Computed values

pristine Mo(110), C atom (in CH3; bonded to 3 H, and to 3 Mo of the surface; one of 2 alike) of reacted GaMe3 (split into CH3Ga (on Mo) and 2 × CH3 (on Mo)), surface coverage 0.89 nm⁻²
functional: RPBE ΔSCF on r²SCAN+rVV10 geometries
remark: not checked against measurements; other products may be lower
shift in carbon 1s binding energy from that of carbon bonded to 3 H and Ga in trimethylgallium vapour, on adding the work function of the surface without the adsorbate: -0.93 eV

interstitial oxygen in low-density amorphous InGaZnO₄ (5.53 g/cm³), site hosting a peroxo group at defect charge 0, one O neighboring Zn at 1.96 Å and In at 2.13 Å, its partner three In at 2.18, 2.24 and 2.33 Å, Fermi level at the bottom of the conduction band, with respect to 1/2 O₂
functional: HISS
remark: a learned potential made the glass; not checked against measurements, and a related check on crystals missed; a single hole may be bound too weakly; one site in one model; includes a lasting rearrangement of the glass
E_f (q = -1): 0.42 eV

gas-phase dissociative electron attachment e⁻ + ZnEt(NCO) → Zn(NCO) + C2H5⁻
functional: B2GP-PLYP-D3(BJ)//ωB97X-D3(BJ)
remark: not checked against measurements
0 K thermochemical threshold energy: 3.35 eV

rutile SnO2 (P42/mnm), B on O's site
functional: DD-RSH-CAM
remark: the host's gap may be too wide
charge-state transition level (+2/+3) referenced to the VBM: 4.00 eV
charge-state transition level (+2/+3) under the CBM: 0.14 eV

GaAs (F-43m), ordered alloy with Al on 1 of 4 Ga sites, neutral Ga3AlAs4 cell of symmetry P-43m
functional: DFT (PBEsol)
average cell edge a reduced to the host unit cell: 5.666 angstrom

Ti(OMe)4 adsorbed on bare TiN(100), 0.86 intact molecules per nm²
functional: rev-vdW-DF2
shortest bond from adsorbate Ti to surface N: 1.90 angstrom

amorphous Ga-Zn-O with Ga:Zn = 1:5, O atom (neighbours Ga at 1.85 Å (which has 4 O), Zn at 1.91 Å (4 O), Zn at 1.98 Å (3 O); 2.44 Å from the defect) at an O vacancy (charge 0; the missing O was bonded to 1 Ga and 3 Zn; nearest metals Zn at 1.3 Å, Zn at 1.6 Å, Zn at 1.8 Å, Ga at 2.3 Å and Zn at 3.3 Å)
functional: DFT (r2SCAN)
remark: not checked against measurements; a learned potential made the glass; with the core hole its sign may differ
O 1s binding energy shift in the initial-state approximation, relative to the O mean in the pristine film: -0.14 eV
initial-state O 1s core-level binding energy shift relative to the same atom in the defect-free structure: 0.28 eV

α-cristobalite SiO₂(101) surface with 4.9 single silanols/nm², etch step (*O)3Si(SH) + HF(g) + H2O(g) → (*O)3SiF + H2O(g) + H2S(g) (HF replacing SH, with H2O as the proton's relay), simulation box with 1.63 nm² in-plane area
functional: r²SCAN+rVV10
Si-F distance at the transition state (a bond that the reaction forms): 1.72 Å
O-H distance at the transition state (a bond that the reaction forms): 0.98 Å
S-H distance at the transition state (a bond that the reaction forms): 1.54 Å
scissile F–H bond length in the transition structure: 1.83 angstrom
scissile O–H bond length in the transition structure: 1.34 angstrom
scissile Si–S bond length in the transition structure: 2.28 angstrom

MgO (Fm-3m), B on Mg's site next to N on O's site, in its lowest form at each charge
functional: hybrid DFT (HSE06)
remark: not checked against measurements
P_min (q = 0), lowest principal value of the elastic dipole tensor Pij (P > 0 for expansion): -0.5 eV
intermediate principal elastic dipole component, charge 0 (sign convention: positive = expansive): 1.6 eV
maximum eigenvalue of the elastic dipole tensor Pij for q = 0 (positive = expansive): 8.8 eV

the gas-phase dissociative ionization e⁻ + Mo(iPrCp)H → MoH⁺ + iPrCp + 2 e⁻
functional: r²SCAN-D4//ωB97X-D3(BJ)
remark: not checked against measurements; a ground state's spin is unsure
0 K thermochemical threshold energy: 10.67 eV

NF₃ on suspended monolayer hexagonal BN, 0.74 intact molecules per nm²
functional: r²SCAN+rVV10
q_ads (Bader, net): -0.02 e
E_vac(after adsorption) − E_vac(before adsorption): -0.08 eV

monoclinic zirconium dioxide (P2₁/c, no. 14), Zr-site As, most stable configuration of each charge state
functional: DD-r²SCAN
remark: not checked against measurements
charge-state -1 relaxation volume, Fermi level pinned to the valence band edge: 8.1 Å3
relaxation volume at charge -1, Fermi level at the bottom of the conduction band: 7.8 Å3
sensitivity of the defect formation energy to biaxial tensile strain in the (001) plane, charge state -1, electron chemical potential at the VBM: -83 meV/%
dE_f/dε (uniaxial stress ∥ [100], tensile ε > 0, q = -1, EF = E_VBM): -101 meV/%